Calculations on CsLuCdTe3 [Cmcm] with NEVPT2 yield a Co²⁺ ⁴A_2 → ⁴T_1(F) transition energy of 0.615 eV and a ⁴T1(P) crystal-field transition energy of divalent cobalt of 2.20 eV.
With NEVPT2, we obtain for tetragonal ordered Mg0.5Cd0.25Zn0.25Se [I-42m] a Co²⁺ ⁴A_2 → ⁴T_1(F) transition energy of 0.735 eV and a ⁴T1(P) crystal-field transition energy of divalent cobalt of 2.29 eV.